Simulation summary

| compound | space group | case | method | result |
|---|---|---|---|---|
| In2NAs | P3m1 | +0.5% biaxial strain in the (0001) plane | GGA-PBEsol | electronic density of states near the Fermi level (within about 0.2 eV) 0.192 states/eV per atom; strain energy 0.383 meV per atom; direction-averaged in-plane stress σip (positive for tension) 0.645 GPa |
| tantalum niobium carbide Ta2NbC3 | No. 174 | - | revPBE | electronic density of states near the Fermi level (within about 0.2 eV) 0.678 states/eV per atom |